compound; symmetry; system; theory; remark; CBM effective mass [m0]
MgLi2SiTe4; I-42m; -; TASK; -; 0.50
orthorhombic TiSi₃C₄; Amm2; -; sX-LDA; doubtful; 0.54
triclinic Ba₈Sn₃GeP₈; P1; -; PBEsol; -; 0.45
monoclinic C₁₀H₈BrN₃O₂; P2₁/m; under biaxial strain of -2% in the (001) plane; rVV10; doubtful; 6.99
hexagonal Ba₄Ta₂O₉; P6₃/m; under 4 GPa; r²SCAN; -; 1.01
MgTiS3; C2/c; -; PBEsol; -; 1.95
rhombohedral CaAgTeBr; R3̄m; -; HSE06+D3; -; 0.26
tetragonal Cs₂TlCl₅; I4mm; -; HLE16; -; 1.33